BeHg3TeS3 in Amm2; hybrid DFT (HSE06) (remark: doubtful: it includes the strain energy of another functional's geometry); energy of mixing from BeHg3Te4 and BeHg3S4 in the Amm2 structure: -13.30 meV/atom